GFN1-xTB (tight binding) gives GeSi7 [P3m1] (-1% biaxial strain in the (10-10) plane) a V/N of 22.0 Å^3/atom. GGA-PBEsol gives rhombohedral IrNi2Ag [R-3m, #166] a V/N of 13.0 Å^3/atom.